Computed values

Calculations on a (11-20)-oriented surface of γ-molybdenum monocarbide (5.8 Å thick film) with PBE yield a mean nearest-neighbour (NN) spacing of 2.091 Å, a separation of the film's two opposite outermost atomic planes of 4.155 Å and a minimum nearest-neighbour distance of 2.028 Å.
With GFN1-xTB (tight binding), we obtain for ordered Si<sub>0.5</sub>Ge<sub>0.5</sub> [Iba2] a density of states within about 0.4 eV of the Fermi energy of 0.152 states/eV per atom.
With PBEsol, we obtain for the (11-20) surface of WMoN2 [P-6m2] (7.1 Å film) a density of states within about 0.2 eV of the Fermi energy of 0.622 states/eV per atom.
Calculations on a (110)-oriented surface of Mn<sub>2</sub>CdSi [P4/mmm] (7.7 Å thick film) with PBEsol yield a mean nearest-neighbour (NN) spacing of 2.490 Å, a separation of the film's two opposite outermost atomic planes of 6.222 Å and a minimum nearest-neighbour distance of 2.373 Å.
Calculations on Ga replacing Zn in sodium zinc antimonide [P4/nmm] (1-in-8 replacement) with r2SCAN yield a density of states within about 0.4 eV of the Fermi energy of 0.080 states/eV per atom.
With PBE, we obtain for a (11-20)-oriented surface of ordered SnS<sub>0.2</sub>Se<sub>0.8</sub> [R-3m] (8.4 Å thick film) a VBM depth below vacuum of 4.49 eV.
Calculations on the (10-10) surface of ZrTi2N3 [P-3m1] (10.7 Å film) with PBE yield a surface formation energy of 2.47 J/m2.
With SevenNet-0+D3(BJ) (machine-learned potential), we obtain for Ga<sub>8</sub>Te<sub>4</sub>Se<sub>3</sub>S [P3m1] a heat of formation of -0.43 eV atom⁻¹.
With PBE, we obtain for a (10-10)-oriented surface of zirconium(III) nitride [P6<sub>3</sub>/mmc] (5.5 Å thick film) an E<sub>vac</sub> − E<sub>F</sub> of 3.83 eV. When ZrN (Fm-3m) is measured, the work function is 3.9 eV.
Calculations on a (10-11)-oriented surface of metallic silver [R-3m] (9.8 Å thick film) with LDA (remark: doubtful: it includes the strain energy of another functional's geometry) yield a surface formation energy of 1.19 J/m2. Measurements on Ag (Fm-3m) find a mean surface energy of 1.14 J/m² (crystal-vapour).
Calculations on a slab cut parallel to the (101) plane of silver monoxide (approximately 8 Å thick, with Se on the outermost O sites) with LDA yield an E<sub>vac</sub> − E<sub>F</sub> of 5.39 eV.
With PET-OMat-S (machine-learned potential), we obtain for FeNiB<sub>2</sub> [Pmn2<sub>1</sub>] a cell volume per atom of 7.9 Å³/atom.
With PBEsol, we obtain for a neutral Al-on-C antisite (next to 6 Ti) in TiTaAlC [P-3m1] (32-site supercell) a density of states within about 0.4 eV of the Fermi energy of 0.393 states/eV per atom.
With HSE06, we obtain for the (11-20) surface of CdHgSSe [R3m] (6.5 Å film) a computed lowest direct bandgap of 1.987 eV.
With PBEsol, we obtain for a neutral O vacancy defect (site 1 of 2) in zinc tin trioxide [R32] (40 atoms per supercell, pure elements as reference) a ΔE<sub>f</sub> of 3.31 eV.
Calculations on O replacing N (site 4 of 4) in Ga<sub>2</sub>AlN<sub>2</sub>P [P3m1] (1-in-12 replacement) with r2SCAN yield a density of states within about 0.4 eV of the Fermi energy of 0.082 states/eV per atom.
Calculations on Sb replacing Ge (site 2 of 3) in ordered Ge<sub>1.5</sub>Si<sub>1.5</sub>N<sub>4</sub> [Pm] (1-in-6 replacement) with PBE+D3 (remark: doubtful: it includes the strain energy of another functional's geometry) yield a substitution energy E<sub>sub</sub> of 4.04 eV.
Calculations on a neutral Ge vacancy defect (site 3 of 3) in SnGe<sub>3</sub>Si<sub>8</sub> [P3m1] (36-site supercell) with PBE yield a mean outward NN displacement Δr around the defect of -0.344 Å and a largest displacement magnitude among host-lattice atoms of 0.624 Å.
Calculations on Ce replacing In in rhombohedral indium sesquioxide (dopant: Ce, 12.5%) with PBEsol yield a computed largest energy gap near the Fermi level of 1.416 eV and a computed HOMO-LUMO energy gap ΔE<sub>HL</sub> of 0.000 eV. When undoped In2O3 (corundum type, R-3c) is measured, the band gap is 3.0 eV (approximate).
Calculations on LuSc<sub>7</sub>Te [P-6] with SevenNet-0 (machine-learned potential) yield a heat of formation of -0.29 eV atom⁻¹.
Calculations on Te replacing S in Li<sub>2</sub>FeP<sub>2</sub>S<sub>6</sub> [P312] (dopant: Te, 16.7%) with PBEsol yield a unit cell dimension a of 6.062 Å, a cell length c of 6.641 Å, a mean dopant–nearest-neighbour distance of 2.422 Å and a relative change in mean atomic volume of 8.358 %.
With PBE, we obtain for a neutral In vacancy defect (site 2 of 2) in In<sub>2</sub>GaAlS<sub>6</sub> [R3] (30-site supercell) (remark: doubtful) a computed largest energy gap near the Fermi level of 1.044 eV and a computed HOMO-LUMO energy gap ΔE<sub>HL</sub> of 0.000 eV.
With PBE, we obtain for a (110)-oriented surface of chalcopyrite silver indium ditelluride (9.0 Å thick film) an electron affinity of 3.92 eV.
Calculations on a (110)-oriented surface of chalcopyrite magnesium germanium diphosphide (4.1 Å thick film) with PBEsol yield an electron affinity of 4.31 eV.
With r2SCAN, we obtain for a (100)-oriented surface of bct indium metal (13.4 Å thick film) a density of states within about 0.2 eV of the Fermi energy of 0.512 states/eV per atom.
Calculations on a (001)-oriented surface of ordered Sc<sub>0.5</sub>In<sub>0.5</sub>N [I4<sub>1</sub>/amd] (6.8 Å thick film) with PBEsol yield a mean nearest-neighbour (NN) spacing of 2.201 Å, a separation of the film's two opposite outermost atomic planes of 4.605 Å and a minimum nearest-neighbour distance of 2.103 Å.
With optB86b-vdW, we obtain for a slab cut parallel to the (11-20) plane of ZnSiPAs (around 8 Å in thickness, indices relative to the ordered structure's axes, outermost As exchanged for Bi) (remark: doubtful: the gap is so narrow that the bands may be crossed or inverted) a computed lowest direct bandgap of 0.218 eV.
With PBEsol, we obtain for copper monoxide [P4<sub>2</sub>/mmc] a density of states within about 0.2 eV of the Fermi energy of 0.559 states/eV per atom and a Fermi-surface average of v<sub>F</sub> of 2.970 10⁵ m/s.
Calculations on Si5GeN8 [Cc] with r2SCAN yield a unit cell dimension a of 7.806 Å, a length of lattice vector b of 13.56 Å, a cell length c of 5.675 Å and an interaxial angle β in the conventional cell of 90.60 deg.
With PBEsol, we obtain for Ca<sub>2</sub>Pb<sub>3</sub>Sn<sub>3</sub> [P-4m2] a unit cell dimension a of 4.793 Å and a cell length c of 9.525 Å.
Calculations on a neutral O vacancy defect (site 1 of 6) in CuZnO<sub>2</sub> [P3m1] (48 atoms per supercell, pure elements as reference) with MACE-MPA-0 (machine-learned potential) yield a ΔE<sub>f</sub> of 1.71 eV.
With r2SCAN+rVV10, we obtain for Pb replacing Al in A15 V<sub>3</sub>Al (1-in-8 replacement) (remark: doubtful: it includes the strain energy of another functional's geometry) a substitution energy E<sub>sub</sub> of 1.38 eV.